Calculated properties

At the r2SCAN level, O_N in rhombohedral Ba4N2FBr [R-3m, #166] (1 out of 8) shows a lattice constant a of 4.050 Å, a lattice constant c of 43.44 Å, a mean distance from the doped site to its 6 nearest neighbours of 2.785 Å and a change in volume per atom of -1.151 %.